* BaPdSn3(100) surface in I4mm, 9.8 Å slab: DFT-r2SCAN γ_surf 0.63 J/m²
* Rb2CdCl2Br2 in I4/mmm, neutral rubidium vacancy, vs. pure elements, 35 atoms/cell: DFT-r2SCAN E_f 5.46 eV
* Mg2STe(110) surface in I-42d, 4.3 Å slab: DFT-PBEsol ionization energy 6.17 eV
* TaW3S5Se3 in P3m1, neutral W vacancy (site 3 of 3), 36-atom cell: rVV10 N(E) within ~0.4 eV of EF 0.374 states/eV per atom
* NaGaGeO4 in I-4: DFT-HSE06 calculated width of the largest electronic gap close to EF 5.202 eV, calculated energy of the lowest unoccupied state relative to the highest occupied state 5.202 eV
* PdCuAl2 in P4/mmm, neutral copper antisite on the palladium site, vs. pure elements, 32 atoms/cell: r2SCAN+rVV10 E_f 1.47 eV
* Al3PAs2 in Imm2, (010) surface, 17.9 Å film: DFT-PBEsol γ_surf 0.82 J/m²
* NiCuF6 in R-3, (11-20) surface, 4.9 Å film: r2SCAN+rVV10 conduction band minimum below the vacuum level 8.61 eV